Simulation summary

According to DD-r²SCAN, Bi on B's site in cubic BAs [F-43m] (net spin 1 μB at charge +1 and 0 μB at charge 0) (remark: such values missed their lab check) has a vertical luminescence energy for conduction-band electron capture, initial defect charge +1 of 0.71 eV, a vertical photoionisation energy for electron release from charge state 0 of 1.00 eV, a vertical optical emission energy, defect to valence band, charge 0 before capture of 0.88 eV and a vertical photoionization energy for hole emission from charge state +1 of 1.17 eV.

According to DFT-HSE06, tetragonal (P42/nmc) Hf0.5Zr0.5O2 with Sr on 3.12% of the cation sites and Ta on 6.25% of the cation sites (stress-free, one quasi-random Zr15Hf14Ta2SrO64 cell) (remark: the same calculation in r2SCAN+rVV10 missed its lab check; the tetragonal cell is distorted, and is tetragonal only on average) has an ε$_r$^S (static, mean) of 31.5, a smallest principal value of ε$_r$^S (static) of 22.9, an intermediate principal static dielectric constant at constant strain of 34.2 and a greatest principal value of the static relative permittivity tensor at zero strain change of 37.2.

According to r²SCAN+rVV10, polar orthorhombic (Pca21) Hf0.5Zr0.5O2 with Eu on 12.5% of the cation sites and compensating vacancies on 3.12% of the O sites (stress-free, one quasi-random Hf14Zr14Eu4O62 cell, single domain, axis 1 the long one and 3 along the polarization as counted from fluorite) (remark: not checked against measurements) has a 33 component of the piezoelectric strain tensor d of -1.6 pm/V, a 31 component of the piezoelectric strain tensor d of 1.9 pm/V, a 32 component of the piezoelectric strain tensor d of -3.3 pm/V, a 15 component of the piezoelectric strain tensor d of 3.8 pm/V, a 24 component of the piezoelectric strain tensor d of 9.9 pm/V and an effective piezoelectric coefficient d33,f of a clamped film along c of -2.19 pm/V.

According to DFT-r2SCAN, the P-P pair (PSi–PSi) in low quartz (silicon dioxide) (total magnetic moment 1 μB for q = -1 and 0 μB for q = -2, metastable configuration at q = -1) (remark: one charge is never the lowest (negative U); one vibration describes it poorly; such barriers missed their lab check, and real ones can be far lower) has an electron capture barrier E$_b$ (classical, CCD, initial charge state q = -1) of 0.00 eV, a Marcus barrier height for electron trapping at the defect with charge -1 of 0.00 eV and a Marcus barrier height for hole trapping at the defect with charge -2 of 1.42 eV.

According to DFT-r2SCAN, TaAl$_3$ (tantalum trialuminide) [No. 139] (D0_22 structure, biaxial tension in (110) with ε₁₁ = ε₂₂, σ₃₃ = 0 along the plane normal) (remark: not checked against measurements; approximate; only a few wavevectors were tested) has a true stress at the onset of the first instability (soft phonon mode) of 24.7 GPa and an equibiaxial engineering strain at the onset of instability of 13.4 %.

According to DFT-PBEsol, polar orthorhombic (Pca21) HfO2 with Y on 12.5% of the cation sites and compensating vacancies on 3.12% of the O sites, with the dopants filling adjacent cation planes in turn, normal to the polar phase's c axis (stress-free, Hf28Y4O62 cell, uniform polarization reversal with the polar and spacer layers swapping roles) (remark: the same calculation in r2SCAN+rVV10 missed its lab check; a more distorted form of the stress-free polar phase is lower; real films switch at far lower fields) has an E$_c$,int from the path's maximum slope, forward direction of 9.1 MV/cm and a homogeneous-switching coercive field from the path's steepest slope, backward of 6.5 MV/cm.

According to DFT-r2SCAN, an In atom (bonded to 5 O; 3.17 Å from the defect) at an O vacancy (charge +2; the missing O was bonded to 2 In and 1 Zn; nearest metals Zn at 1.9 Å, In at 2.2 Å, In at 2.3 Å, In at 3.2 Å and In at 3.5 Å) in amorphous In-Ga-Zn oxide (In:Ga:Zn = 10:1:1) (remark: such values missed their lab check, which had only other elements; a learned potential made the glass) has a ¹¹⁵In NQCC (C_Q) of 182 MHz and a quadrupolar asymmetry parameter η$_Q$ of 0.07.

At the LAK on r²SCAN geometries level, an O atom (bonded to 4 In; 3.37 Å from the defect) at an O vacancy holding one H (charge +1; as H on metal; the missing O was bonded to 2 In and 2 Zn; nearest metals Zn at 1.9 Å, In at 2.1 Å, Zn at 2.6 Å, In at 3.0 Å and In at 3.6 Å) in amorphous InZnO_x (In/Zn = 1/1) (remark: such values missed their lab check; a learned potential made the glass) shows a C_Q(¹⁷O) of -2.33 MHz.

According to LAK on r²SCAN geometries, an In atom (bonded to 6 O; 3.50 Å from the defect) at an O vacancy (charge 0; the missing O was bonded to 2 In and 2 Ga; nearest metals Ga at 1.7 Å, Ga at 1.8 Å, In at 2.0 Å, In at 2.4 Å and In at 3.5 Å) in amorphous indium gallium zinc oxide with an atomic ratio of In:Ga:Zn = 3:2:1 (remark: such values missed their lab check, which had only other elements; a learned potential made the glass; includes a lasting rearrangement of the glass) has a ¹¹⁵In NQCC (C_Q) of 160 MHz.

At the DFT-r2SCAN level, Si3Ge (P-4m2) with Tl on 4.17% of the Si sites (1.5×10²¹ cm⁻³) (ordered alloy, periodic array of neutral dopants, site beside 2 Si and 2 Ge, at the undoped r2SCAN lattice, site symmetry mm2, no spin-orbit coupling) (remark: the same calculation in HSE06 missed its lab check; another form is close in energy, and other methods may prefer it) shows a calculated Δ(E$_C$ − E$_V$) of the pristine host with the same density p of jellium-compensated holes of 0.032 eV, a conductivity effective mass of the undoped host with an equal hole concentration in jellium of 0.376 m0 and an unscreened Drude plasma frequency of the pure host with equivalent jellium-compensated hole doping of 2.35 eV.

At the ωB97X-D3(BJ) level, the gas-phase oxidative-addition pathway from RhH(PF$_3$)$_3$ + HI to RhH$_2$I(PF$_3$)$_3$ shows a product I-H distance for the bond that was broken of 3.22 Å, a Mayer bond order (MBO) of the cleaved I–H bond in the product of 0.00, a new Rh–I bond length in the product of 2.69 Å, a Mayer bond order (MBO) of the newly formed Rh–I bond in the product of 0.83, a new Rh–H bond length in the product of 1.58 Å and a Mayer bond order (MBO) of the newly formed Rh–H bond in the product of 0.80.

At the RPBE//rev-vdW-DF2 level, the reaction Al(CH3CH(CH2)CH3)2(hfac)* → Al(CH3CH(CH2)CH3)(hfac)* + CH3CH(CH2)CH3* on Al/Cu-terminated θ-CuAl2(101) (hfac: hexafluoroacetylacetonate) (remark: the surface itself rearranges; the barrier may be far too high, as the top wasn't joined to the reactant; no saddle, as the path falls straight to the products; further bonds break past the saddle; the reactant is unbound in this method, so this means little) shows an E$_a$ along the proposed path (from the adsorbed reactant) of 0.33 eV.

At the LAK on r²SCAN geometries level, an O atom (bonded to 2 Ga and 1 Zn; to 2 Ga and 2 Zn without the defect; 2.22 Å from the defect) at an O vacancy (charge +2; the missing O was bonded to 2 Ga and 1 Zn; nearest metals Ga at 2.2 Å, Zn at 2.5 Å, Ga at 2.9 Å, Ga at 3.0 Å and Ga at 3.2 Å) in amorphous In-Ga-Zn oxide (In:Ga:Zn = 1:4:1) (remark: such values missed their lab check; a learned potential made the glass; includes a lasting rearrangement of the glass) shows a C_Q(¹⁷O) of 5.67 MHz.

At the HSE06+D3(BJ) level, an O vacancy near the interface of an amorphous HfO$_2$ layer on a WS$_2$ monolayer (3.2 Å into the amorphous HfO2 from interface 1, total charge 0, reaction: among the atoms of the O vacancy + H2, a step that breaks Hf-H and forms Hf-H) (remark: one path at one site in one model; a more direct path may be much lower; the start was held apart, and is no minimum; a doubtful saddle; no saddle lies above both ends; not checked against measurements) shows an E$_a$ (forward) of 0.00 eV.

At the CCSD(T)//ωB97X-D3(BJ) level, gaseous MnCp2 (name: bis(cyclopentadienyl)manganese) (remark: not checked against measurements; a ground state's spin is unsure) shows a vertical first electron affinity of 0.58 eV and an adiabatic electron affinity EA_ad of 0.92 eV.

According to DFT-r2SCAN, an In atom (neighbours O at 2.12, 2.17, 2.18 and 2.20 Å; H at 1.86 Å; nearest metal Zn at 3.17 Å; 1.86 Å from the defect) at an O vacancy with one H 2.0 Å away (charge -1; as H on metal; the missing O was bonded to 1 In, 1 Ga and 1 Zn; the metals nearest to the vacant site are Zn at 1.6 Å, Ga at 1.7 Å, In at 2.3 Å, Zn at 3.4 Å and In at 3.4 Å) in amorphous indium gallium zinc oxide with an atomic ratio of In:Ga:Zn = 5:1:6 (remark: such values missed their lab check, which had only other elements; a learned potential made the glass; it may ionize in a larger cell; metals trap two of the electrons, and in HSE06 such forms are almost never as stable as charge +1) has a ¹¹⁵In NQCC (C_Q) of 166 MHz and a quadrupolar asymmetry parameter η$_Q$ of 0.80.

According to RPBE on r²SCAN geometries, La migration by the vacancy mechanism in NiSi2 [Fm-3m] (on Si's site, paired with a vacancy of Si) (remark: not checked against measurements; an upper bound; activation energies built on it missed their lab check) has a 3D migration barrier of 1.75 eV.

At the PBEsol on r²SCAN geometries level, a Rh substitutional on Si (RhSi) in IrSi (iridium monosilicide) [No. 62] (chemical potentials bounded by the elemental phases or spontaneous vacancy formation, competing compounds not considered) (remark: not checked against measurements) shows a defect formation energy of dissolved Rh, Ir-rich chemical potentials, bulk Rh reference of 1.80 eV and a defect formation energy of dissolved Rh, Si-rich chemical potentials, bulk Rh reference of 3.26 eV.

At the binary-encounter-Bethe (BEB) theory on G0W0 levels//ωB97X-D3(BJ) level, gaseous Ga(vinyl)3 (name: trivinylgallium) (remark: not checked against measurements) shows a total cross section for ionization by electron impact at 100 eV of 18.3 Å², a total cross section for ionization by electron impact at 200 eV of 14.6 Å², a total cross section for ionization by electron impact at 500 eV of 8.75 Å² and a total cross section for ionization by electron impact at 1000 eV of 5.40 Å².

At the transition-state theory on RPBE with r²SCAN+rVV10's prefactor level, a single Hf adatom at a B step (with a triangular microfacet) of Ag(111) (remark: the same calculation in r2SCAN+rVV10 missed its lab check on barriers; the adatom is metastable, as it's lower once it enters or rearranges the surface; only a scale, as the barrier is under 3 kT) shows an intralayer hop rate per path on the terrace, 25 °C of 3.2e+11 s⁻¹, an intralayer hop rate per path on the terrace, 100 °C of 4.3e+11 s⁻¹, an intralayer hop rate per path on the terrace, 250 °C of 6e+11 s⁻¹ and an intralayer hop rate per path on the terrace, 400 °C of 7.3e+11 s⁻¹.

At the r²SCAN molecular dynamics level, the recoil ejection of F from the surface of GaN(10-10) with one F on each top Ga and one H on each top N (0.99 nm² slab at 0 K, outermost F with 1 bond to substrate Ga, launched at 6.153 eV along the outward normal, single run) shows an outward z-displacement of F at time 7.09 fs of 0.54 Å, an outward z-displacement of F at time 15.47 fs of 1.06 Å, an outward z-displacement of F at time 24.47 fs of 1.52 Å, an outward z-displacement of F at time 37.97 fs of 2.05 Å, an outward z-displacement of F at time 52.97 fs of 2.54 Å and an outward z-displacement of F at time 69.47 fs of 3.01 Å.

At the optB88-vdW on rev-vdW-DF2 geometries level, an ordered monolayer of the alkyne C20H38 (R-C≡CH → RCC* + ½ H2, R = octadecyl) on bare (100)-oriented TiN surface (2-molecule cell, 3.2 molecules/nm²) (remark: not checked against measurements; noisy by about 0.05 eV) shows a surface work function prior to functionalisation of 3.20 eV.

At the ωB97M-V//ωB97X-D3(BJ) level, the gas-phase abstraction Si(CH3)3(N(CH3)2) + CF3 → Si(CH2)(CH3)2(N(CH3)2) + CHF3 shows a reaction enthalpy ΔH$_r$ (298 K) of -21.5 kJ mol⁻¹, a Gibbs free energy of reaction at 100 °C and 1 bar of -22.3 kJ mol⁻¹, a Gibbs free energy of reaction at 200 °C and 1 bar of -22.4 kJ mol⁻¹, a Gibbs free energy of reaction at 300 °C and 1 bar of -22.4 kJ mol⁻¹ and a Gibbs free energy of reaction at 400 °C and 1 bar of -22.5 kJ mol⁻¹.

According to DFT-r2SCAN, interstitial P in zinc-blende InP [F-43m] (charge -1, C2 symmetry, local vibrational mode: the 2nd highest of 4 found about its light atoms) (remark: may depend on the cell's size and k-points) has a fraction of the mode's kinetic energy localized on the defect's P atom of 0.37, a fraction of the mode's kinetic energy on one P atom 2.17 Å from the defect P atom of 0.35, a fractional contribution to the mode kinetic energy from a P atom in the neighbourhood of the defect of 0.07, a fraction of the mode's kinetic energy on one In atom 2.44 Å from the defect P atom of 0.04, a fraction of the mode's kinetic energy on a nearby In atom (larger contribution of 2 such atoms) of 0.03 and a fraction of the mode's kinetic energy on one In atom 2.49 Å from the defect P atom of 0.03.

At the r²SCAN+rVV10 level, wz-ZnO with a cation-site Mn concentration of 25% (0 GPa, one Zn$_{36}$Mn$_{12}$O$_{48}$ quasirandom supercell, lowest of the unconstrained ferroelectric switching paths found, 48 formula units) (remark: an electronic state is unsure; a structure has almost no gap, so the k-mesh may be too coarse) shows a calculated band gap (at the transition state) of 0.02 eV.

According to HISS, the Li-vacancy pair (LiGa–VO) in β-gallium(III) oxide [No. 12] (mean bond lengths 1.84 Å to the 4 O neighbours of the Ga site and 1.91 Å to the 3 Ga neighbours of the O site, net magnetization 2 μB at charge +2 and 1 μB at charge +1) (remark: the host also self-traps holes; such values missed their lab check) has a vertical photoionization energy for hole emission from charge state +2 of 2.75 eV.

According to r²SCAN on HSE06 geometries, the Mg-Y pair (MgAl–YAl) in AlN (aluminum nitride) (charge 0, spin 1/2, about Cs symmetry, nucleus: Al with 4 N at 1.87 to 1.90 Å, 4.52 Å from the atom with the most spin, mean of 2 alike) (remark: the sign means little, as η is near 1) has a quadrupole coupling constant C$_Q$(²⁷Al) of -2.09 MHz.

At the rev-vdW-DF2 level, the reaction SiClF3* → SiF3* + Cl* on Co/Si-terminated CoSi2(110) (remark: not checked against measurements) shows a reaction energy relative to isolated adsorbed species, without coadsorbate interactions of -0.79 eV.

At the r²SCAN on r²SCAN+rVV10 geometries level, an O atom (in C4H14N2OZr; bonded to H and Zr; accepting an H bond from O, donating an H bond to O) of the adsorbed product of the step O-Zr(NMe2)3* + H2O → O-Zr(NMe2)2(OH)* + HNMe2 (earlier: Zr(NMe2)4 binds at O-H and loses NMe2 as HNMe2) on Ta$_2$O$_5$ (amorphous, 4.7 surface OH per nm²) (0.79 nm⁻² coverage) (remark: one small patch, and a learned potential made the glass; the surface is metastable, as it has a lower form; one NMe2 had taken a further hydrogen beforehand, which the equation doesn't show; the product may have lower forms) shows a ground-state QTAIM charge of O of -1.27 e, a Bader atomic charge q(O) in the core-hole final state, hole charge counted of -0.80 e and an adsorbate Bader electron gain in the core-hole state (overstates charge transfer) of 0.20.

At the level of a mean-field microkinetic model on r²SCAN+rVV10//rev-vdW-DF2 (worse than guessing on published processes), thermal ALD of CuAl on Al/Cu-terminated η2-CuAl(001) (axes b < c < a) from Cu(hfac)(cod), then Al(N(CH3)2)3, then H2 (doses: 10 Pa for 2 s then 100 Pa for 10 s then 100 Pa for 10 s, with 5 s purges, cod: 1,5-cyclooctadiene, hfac: hexafluoroacetylacetonate) (remark: this model missed its lab check; the precursor already loosens a ligand as it lands; the model has no sink for the precursor's carbon, so any that stays limits growth; saturation is unsure, as dense layers rebuild the surface; no growth of CuAl, with solid Al2O3 favoured; that may be false, as this functional puts deposition too far uphill; the co-reactant alone keeps depositing its own metal) shows a net Al GPC at 200 °C of 0.00 atoms/nm², a net Cu GPC at 200 °C of 0.00 atoms/nm², a net Al GPC at 300 °C of -0.012 atoms/nm², a net Cu GPC at 300 °C of 0.0097 atoms/nm², a net Al GPC at 400 °C of 0.00 atoms/nm² and a net Cu GPC at 400 °C of 0.00 atoms/nm².

At the harmonic transition-state theory on RPBE//rev-vdW-DF2 level, the elementary step WOF$_4$* → WOF$_3$* + F* on the Si termination of tetragonal WSi$_2$(112) at 12.1 nm⁻² O precoverage (1.24 nm² surface supercell) (remark: the surface itself rearranges; the layer rearranges into a higher form than its reference, and a lower one may exist; the barrier may be too high, as the path starts above the reactants' lowest state; may include a further rebuilding of the surface; DFT didn't follow the whole path; an earlier saddle may be higher) shows a log₁₀(k_−1/s⁻¹), reverse step, per site with θ = 1 for each reacting adsorbate, T = 300 °C of 3.1.

According to rev-vdW-DF2, Al(N(CH3)2)F adsorbed on Al-terminated Ni2Al3(10-11) has a shortest Al(adsorbate)–Al(surface) bond length of 2.64 Å, a shortest N-Al distance (adsorbate N, surface Al) of 1.99 Å, an adsorbate Al–N bond length of 1.98 Å, an adsorbate C–N bond length of 1.48 Å and an adsorbate Al–F bond length of 1.69 Å.